gas-phase reaction Zn(C5Me5)2 → Zn(C5Me5) + C5Me5 by a collision-limit estimate on ωB97M-V//PBE0-D3(BJ) (remark: not checked against measurements) => log10 of the upper limit to the high-pressure-limit rate constant (s⁻¹) at 200 °C -5.3, log10 of the upper limit to the high-pressure-limit rate constant (s⁻¹) at 300 °C -0.8, log10 of the upper limit to the high-pressure-limit rate constant (s⁻¹) at 400 °C 2.4